wurtzite GaN [P63mc], Ta on Ga's site, charge +1, spin 1/2, about Cs symmetry, nucleus: N with 3 Ga at 1.97 to 1.98 Å and 1 Ta at 2.02 Å, 2.02 Å from the atom with the most spin | HSE06 | ¹⁴N A-tensor eigenvalue of smallest magnitude: 0.05 MHz | ¹⁴N HFC principal value A<sub>ii</sub> (second largest in magnitude): -4.89 MHz | A(¹⁴N) principal value (largest in magnitude): -4.96 MHz | core contribution to A<sub>iso</sub>(¹⁴N): -0.29 MHz
wurtzite AlN [P6<sub>3</sub>mc, no. 186], (Be<sub>Al</sub>–Vac<sub>N</sub>) defect complex, charge +1, spin 1/2, about Cs symmetry, nucleus: N with 4 Al at 1.84 to 1.91 Å, 1.84 Å from the atom with the most spin, mean of 2 alike | HSE06 | ¹⁴N A-tensor eigenvalue of smallest magnitude: 4.74 MHz | ¹⁴N HFC principal value A<sub>ii</sub> (second largest in magnitude): 4.77 MHz | A(¹⁴N) principal value (largest in magnitude): 9.46 MHz | core contribution to A<sub>iso</sub>(¹⁴N): -1.36 MHz
zinc-blende BN, (Mg<sub>B</sub>–H<sub>i</sub>) defect complex, charge -1, spin 1/2, about C3v symmetry, nucleus: N with 4 B at 1.54 to 1.57 Å, 3.17 Å from the atom with the most spin, mean of 3 alike | HSE06 (remark: this charge is never the stable one) | ¹⁴N A-tensor eigenvalue of smallest magnitude: 5.45 MHz | ¹⁴N HFC principal value A<sub>ii</sub> (second largest in magnitude): 5.48 MHz | A(¹⁴N) principal value (largest in magnitude): 7.07 MHz | core contribution to A<sub>iso</sub>(¹⁴N): -0.31 MHz